First-principles data

BiSbTe3 (space group P2/m), interstitial Ta, an ordered alloy | DD-RSH-CAM | distance between Ta and its nearest neighbor Te in the +5 charge state 2.65 Å | distance between Ta and its nearest neighbor Te in the +3 charge state 2.73 Å | distance between Ta and its nearest neighbor Te in the +2 charge state 2.79 Å | distance between Ta and its nearest neighbor Sb in the +1 charge state 2.77 Å